## Rb2CaP2O6 (space group R-3m, rhombohedral)
HSE06 results
calculated band-gap energy: 6.35 eV

## Rb2Pt2Ge (space group I4/mmm)
optB86b-vdW results
V/N: 27.4 Å^3/atom

## (NO2)AsF6 (space group C2/m)
r2SCAN+rVV10 results
heat of formation: -1.69 eV atom⁻¹

## AgZnGaSe3 (space group I-42d)
r2SCAN results
magnetic moment per atom: 0.00 μB/atom

## BeSnP2 (space group I-42d, tetragonal), interstitial Ni atom (Ni_i)
r2SCAN, against HSE06's band edges results
donor ionization energy ΔE_D from the conduction band edge: 1.38 eV
trap depth of the deepest defect level, relative to the nearest band edge: 0.26 eV

## NaInSi2O6 (space group C2/c, monoclinic)
r2SCAN results
heat of formation: -2.64 eV atom⁻¹

## In3CrO6 (space group R-3)
r2SCAN+U results
remark: the magnetic order is undecided
magnetic moment per atom: 0.00 μB/atom

## Be15Sn16BP32 (space group P-4), (112) surface
r2SCAN results
E_surf: 0.96 J m⁻²